Calculations on Ga on N's site in wurtzite GaN (P63mc) (charge +1, spin 3/2, about C3v symmetry, nucleus: Ga with 4 Ga at 2.33 to 2.34 Å, part of the defect and with the most spin) with PBEsol on HSE06 geometries (remark: the isotropic part lacks core polarization) yield an isotropic ⁶⁹Ga hyperfine coupling a of -28.5 MHz and an axial ⁶⁹Ga hyperfine coupling b (A∥ = a + 2b) of 0.13 MHz.